{"compound": "GaSnAgF6", "space_group": "P312", "method": "DD-r2SCANH", "computed E_g^dir [eV]": 6.367}
{"compound": "Cs2SiS3", "space_group": "C2/m", "method": "DFT-PBEsol", "lowest zone-center optical phonon frequency (negative if imaginary) [cm^-1]": 28.21, "average ε_∞": 3.628, "mean long-wavelength refractive index": 1.905}
{"compound": "HfVCSi", "space_group": "Pmn21", "method": "DFT-HSE06", "computed band gap [eV]": 0.00}
{"compound": "rock-salt ScS", "space_group": "Fm-3m", "system": "-2.25% uniaxial strain along [001]", "method": "DFT-r2SCAN", "D(E) averaged from about 0.2 eV below to about 0.2 eV above E_F [states/eV per atom]": 0.500, "average v_F [10⁵ m/s]": 7.592, "strain-induced change in total energy [meV atom⁻¹]": 7.984, "tension-positive uniaxial stress [GPa]": -6.606}
{"compound": "In4GaP5", "space_group": "R3m", "method": "DFT-r2SCAN", "computed E_g^dir [eV]": 0.874, "experimental value": "Ga0.2In0.8P (alloy, F-43m): band gap = 1.54 eV (single crystal, 300 K, direct, absorption)"}
{"compound": "titanium dioxide-II", "system": "-1.2% [010] uniaxial strain", "method": "GFN1-xTB (tight binding)", "strain-induced change in total energy [meV atom⁻¹]": 0.760, "tension-positive uniaxial stress [GPa]": -2.204}
{"compound": "Sn2SSeTe2", "space_group": "Pm", "method": "r2SCAN+rVV10", "volume [Å3/atom]": 28.5}
{"compound": "AlGa4P4Sb", "space_group": "Imm2", "method": "GFN1-xTB (tight binding)", "VRH shear modulus G [GPa]": 34.71, "polycrystalline Young's modulus (Hill) [GPa]": 89.04, "Poisson's ratio (Hill)": 0.283, "calculated Vickers hardness (empirical relation) [GPa]": 5.241, "longitudinal sound speed in the polycrystalline material [km s⁻¹]": 5.380, "speed of sound (shear waves, polycrystal) [km s⁻¹]": 2.961}
{"compound": "LaAu2ZnCd", "space_group": "F222", "method": "OFR2", "computed band gap [eV]": 0.00}
{"compound": "cubic boron arsenide", "system": "+3.38% [110]/[001] shear strain", "method": "WC", "computed E_g^dir [eV]": 2.807, "experimental value": "unstrained BAs (F-43m): smallest direct gap = 4.12 eV (298 K, ellipsometry)"}
{"compound": "HfZr3N", "space_group": "Pm-3m", "method": "DFT-r2SCAN", "remark": "doubtful: two programs disagree under PBEsol", "electrical resistivity at 300 K [micro-ohm cm]": 31.1}
{"compound": "GaInCu2Se4", "space_group": "I-4", "method": "HISS", "computed E_g^dir [eV]": 1.519}